oxygen vacancy near the Si4O5N2/Si(001) interface, 0.8 Å into the amorphous Si4O5N2 from interface 1, total charge +1, reaction: among the atoms of Si-H-Si, a step that breaks Si-H and forms N-H by r2SCAN (remark: one path at one site in one model; not checked against measurements) => reaction energy (negative = exothermic) 1.42 eV
reaction Ru(C6H6)(chd)* → Ru(chd)* + C6H6* on Ru(10-15), chd: 1,3-cyclohexadiene by r2SCAN+rVV10//rev-vdW-DF2 (remark: this method puts whole depositions too far uphill) => reaction energy for separately adsorbed reactants and products -2.04 eV
tetragonal P42/nmc Hf0.5Zr0.5O2 with Gd substituting 6.25% of the cation sites and charge-compensating vacancies on 1.56% of the O sites, lattice-matched to the polar phase's (001) plane under -3% biaxial strain, own minimum-energy orientation, cation disorder from a single Hf15Zr15Gd2O63 SQS by HSE06 on r2SCAN+rVV10 geometries (remark: not checked against measurements; 4f levels left out) => highest occupied state relative to that of the polar Pca2_1 film (anion alignment) -0.03 eV, conduction-band offset relative to the polar Pca21 film (anion-aligned) 0.79 eV
YPd [Cmcm, no. 63], single-crystalline, (101) top surface, in-plane current with I ⟂ [10-1], specularity parameter p = 0 at all surfaces by r2SCAN + a Boltzmann size-effect model (remark: not checked against measurements; its bulk resistivity comes from a calculation that missed its lab check) => ρ(295 K) of a square wire, w = h = 5 nm 88.8 μΩ cm, ρ(295 K) of a square wire, w = h = 10 nm 56.7 μΩ cm, ρ(295 K) of a square wire, w = h = 20 nm 40.9 μΩ cm
reaction CH3C(O)CHCHCHCHCH* + O* → CH2C(O)CHCHCHCHCH* + OH* on the Mo(110) surface by rev-vdW-DF2 (remark: the barrier may be too low, as DFT didn't follow the whole path) => stretched C-H bond length in the TS geometry (bond breaking) 1.59 Å, d(H–O) at the transition state for the incipient bond 1.11 Å, TS imaginary mode frequency with a frozen slab (absolute value) 605 cm⁻¹, net Bader charge of the adsorbate at the transition state -2.84 e, zero-point energy correction to the forward activation energy -0.11 eV
CH4 adsorbed on the bare (111) facet of Ni, coverage 1.20 × 10¹⁴ cm⁻², molecular state by rev-vdW-DF2 (remark: the same calculation in r2SCAN+rVV10 missed its lab check) => energy of adsorption, negative when adsorption is favorable -0.13 eV
tellurium–iodine neutral-atom pair in isolation, lowest potential curve found, separated-atom asymptote set to zero by scalar-relativistic Hartree-Fock (remark: not checked against measurements) => interaction potential at an internuclear distance of 0.35 Å 9931.0 eV, interaction potential at an internuclear distance of 0.4 Å 6982.0 eV, interaction potential at an internuclear distance of 0.45 Å 5041.6 eV, interaction potential at an internuclear distance of 0.5 Å 3733.8 eV, interaction potential at an internuclear distance of 0.6 Å 2107.1 eV, interaction potential at an internuclear distance of 0.7 Å 1261.1 eV
Zr [P63/mmc, no. 194], interstitial O atom, most favorable position, O 6-fold coordinated by Zr by r2SCAN => lowest of the three local vibrational mode energies of O (host atoms fixed) 50 meV, intermediate ħω of the three localized O modes in a rigid host lattice 50 meV, highest of the three localised-mode energies of oxygen (frozen host) 50 meV
H-terminated Ge(110) except at the reaction site, reaction AsCl3(g) → AsCl2* + Cl* (dissociative adsorption) at two bonded surface atoms (bare Ge and bare Ge), 1.36 nm² simulation cell by transition-state theory on rev-vdW-DF2//r2SCAN+rVV10 (remark: r2SCAN+rVV10 missed its lab check on barriers) => log10(rate/s⁻¹) per free site from the gas at 1 Torr, 300 °C 4.2, log10(rate/s⁻¹) per free site from the gas at 1 Torr, 400 °C 3.8, log10(rate/s⁻¹) per free site from the gas at 1 Torr, 500 °C 3.5, log10 of the surface reaction rate constant in s⁻¹, starting from the adsorbed state, at 300 °C 11.9, log10 of the surface reaction rate constant in s⁻¹, starting from the adsorbed state, at 400 °C 11.9, log10 of the surface reaction rate constant in s⁻¹, starting from the adsorbed state, at 500 °C 12.0
gaseous RhCp2⁺, singlet, cation of: bis(cyclopentadienyl)rhodium by ωB97X-D3(BJ) => Rh(center)–C(ligand) distance 2.167 Å, angle at Rh between the Cp ring centers 180 °
4H-SiC [P63mc, no. 186], interstitial W atom, 4H polytype, charge +3, spin 1/2, about Cs symmetry, nucleus: W with 6 C at 1.98 to 2.48 Å and 5 Si at 2.25 to 2.50 Å, part of the defect and with the most spin by PBEsol on HSE06 geometries (remark: transition-metal guests' couplings missed their lab check; much of the isotropic part may be the PAW potential's error; the PAW potential made test molecules' isotropic parts too large; the orbital term is left out, and may be large; the isotropic part lacks core polarization) => ¹⁸³W Fermi contact coupling a_iso -48.9 MHz
van der Waals stack of two oppositely oriented HfS2 monolayers in the AbC AcB arrangement, under 4 GPa of vertical compressive stress, atomic planes lettered upward, capitals mark anions by rev-vdW-DF2 (remark: not checked against measurements) => potential step (top vacuum minus bottom vacuum) 42.0 mV, interlayer C-mode frequency (rigid-layer approximation) 22.3 cm⁻¹, interlayer breathing mode of rigid layers 52.3 cm⁻¹, difference in mean electrostatic potential at the atomic sites (upper layer minus lower) 28.3 mV